compound & symmetry & method & remark & calculated direct band gap [eV] & calculated SOC-corrected band gap [eV] \\
\hline
Sm$_{3}$BiO$_{6}$ & Ia-3 & HSEsol & 4f levels left out & 3.42 & 3.21 \\
Li$_{2}$BiTaO$_{6}$ & Pc & HSE06 hybrid DFT & - & 2.36 & 2.37 \\